First-principles data

compound	symmetry	case	method	cell volume per atom [Å³ per atom]
La2Pd4GaAl3	P-4m2	-1.2% uniaxial strain along [001]	MS-PBEl	20
orthorhombic SnGeCSi$_5$	P222	+1.5% uniaxial deformation along [001]	r2SCAN meta-GGA	19